interstitial B at the coincidence interface of IrAl(110) with Ta-terminated WC-type TaN(0001), one impurity atom per 1.14 nm², near-coincidence match of 9:16 surface cells, in-plane rotation 5.9°, misfit accommodated by straining TaN -0.4% and -4.2% / RPBE (remark: not checked against measurements; an idealized interface, with no sites tried inside the TaN) / segregation energy of the most favorable segregation site, with respect to an interstitial site in bulk IrAl (negative for binding) -3.78 eV
O in an interstitial site of the Σ3 (112)[1-10] symmetrical tilt boundary in CsCl-structured IrAl, best interstitial site found, one segregated atom per 0.88 nm² of boundary plane / r²SCAN (remark: not checked against measurements) / solute segregation energy from a bulk interstitial position in IrAl (negative for binding) -1.87 eV